Simulation summary

We ran r²SCAN on substitutional V on the Si site at the 90° Shockley partial dislocation in Si (elemental silicon) (Fd-3m) (Burgers vector 1/6⟨112⟩, line along ⟨110⟩, glide plane (111), core structure: glide set, with the single-period reconstruction, one defect per 15.4 Å of line) and found that its distance from V to its nearest atom (at the core, charge 0) is 2.43 Å, its Löwdin charge of V (at the core, charge 0) is 0.69 e, its Hirshfeld moment of V (at the core, charge 0) is 1.34 μB, its distance of its best site from the core's centre (charge 0) is 0.8 Å and its excess Voronoi volume of its best site in the clean core (charge 0) is -1.2 %.
We ran rev-vdW-DF2 on an ordered monolayer of the carboxylic acid C13H10O2 (R-COOH → RCOO* + ½ H2, R = biphenyl-4-yl) on (111) face of bare gold (remark: not checked against measurements; without the herringbone reconstruction; a small difference, which magnifies errors) and found that its reaction energy per added molecule (on going from 3.43 to 3.92 per nm², negative if favourable) is -0.4 eV and its reaction energy per added molecule (on going from 3.92 to 4.58 per nm², negative if favourable) is -1.2 eV.
When the (As_{Ge} + P_{Ge}) complex in Ge (germanium) (total magnetic moment 1 μB for q = +1 and 0 μB for q = 0, metastable configuration at q = 0) is calculated with r²SCAN (remark: the pair isn't bound at some charges; this method missed its lab check), the transition level above valence band (+1/0) is 0.25 eV and the transition level below conduction band (+1/0) is 0.20 eV.
When BaTiO3 (perovskite, 8 f.u. cell, 2 Ca in place of Ba, 2 Zr in place of Ti) (single special quasi-random structure, zero-stress relaxed, space group Cm (No. 8), pseudocubic axes with a ≤ b ≤ c, monodomain, 0 K, constant-strain conditions) is calculated with GGA-PBEsol (remark: the same calculation in r2SCAN+rVV10 missed its lab check; the field probably drives it into or near another form; the cell is polar, so this may be a frozen ferroelectric's response; its symmetry isn't settled), the permittivity between fields of ±1 MV/cm (along b) is 143, the polarization induced by 1 MV/cm (along b, in the stiffer sense) is 4.87 μC/cm², the energy density stored at 1 MV/cm (along b, in the stiffer sense) is 2.32 J/cm³, the polarization induced by 1 MV/cm (along b, in the softer sense) is 20.29 μC/cm² and the energy density stored at 1 MV/cm (along b, in the softer sense) is 11.00 J/cm³.